We ran optB86b-vdW on BaCaO6Ti2 (I4mm, No. 107) (on the lattice of BaSrTi2O6) and found that its conduction-band effective mass is 0.70 m_e.
When WMoS4 (R3m) is calculated with DFT-LDA, the conduction-band effective mass is 0.58 m_e.
We ran DFT (PBEsol) on Ba3HfO9Sn2 (P4/mmm, No. 123) (+1% uniaxial strain along [110]) and found that its conduction-band effective mass is 0.25 m_e.
We ran DFT (PBEsol) on NaReS4 (I41/amd, No. 141) and found that its conduction-band effective mass is 0.65 m_e.
When Li2MnO8V3 (R3m, No. 160) (-0.5% uniaxial strain along [0001]) is calculated with revTPSS, the conduction-band effective mass is 1.85 m_e.
We ran DFT (PBEsol) on tetragonal HfO2 (-1.5% biaxial strain in the (001) plane, other dimensions held) and found that its conduction-band effective mass is 0.81 m_e.
We ran GLLB-SC on Cd2ZnCl6 (C2/m) (+1.6% biaxial strain in the (010) plane) and found that its conduction-band effective mass is 0.45 m_e.
We ran optB88-vdW on AlGaIn2O6 (P-6m2, No. 187) (+2.4% uniaxial strain along [0001], other dimensions held) and found that its conduction-band effective mass is 0.23 m_e.
When Ge9Si (R3m, No. 160) is calculated with DFT-LDA (remark: doubtful: the gap is so narrow that the bands may be inverted), the conduction-band effective mass is 0.02 m_e.
We ran TASK on rutile O2Ti (at 3 GPa) (remark: doubtful) and found that its conduction-band effective mass is 0.90 m_e. Experimentally, O2Ti (anatase, I41/amd) at ambient pressure has an electron mass of 1 m_e (single crystal).
When AlB7N8 (Pmm2, No. 25) is calculated with PBE+D3(BJ), the conduction-band effective mass is 0.65 m_e.
When AlGaLi2O4 (C2/m, No. 12) is calculated with rSCAN, the conduction-band effective mass is 0.49 m_e.
When HfO4Zr (Pc, No. 7) is calculated with rVV10, the conduction-band effective mass is 1.53 m_e.
We ran rev-vdW-DF2 on Mo3Te8W (P-6m2, No. 187) and found that its conduction-band effective mass is 0.49 m_e.
When HfN8Si5 (I-4, No. 82) is calculated with DFT (PBE), the conduction-band effective mass is 0.80 m_e.
When BiGeS7Sb3 (P3m1, No. 156) is calculated with DFT-LDA, the conduction-band effective mass is 0.20 m_e.